LAK on r2SCAN geometries run on amorphous InGaZnO₄ generated with a cooling rate of 270 K/ps, O atom (bonded to 2 In and 2 Ga; to 1 In and 2 Ga without the defect; 3.60 Å from the defect) at interstitial H (charge -1; as a hydroxyl; nearest metals Zn at 2.6 Å, In at 2.7 Å, In at 2.7 Å, In at 2.7 Å and In at 2.9 Å) (remark: such values missed their lab check; a learned potential made the glass; it may ionize in a larger cell; metals trap two of the electrons, and in HSE06 such forms are almost never as stable as charge +1) finished: NQCC C_Q for ¹⁷O = 3.02 MHz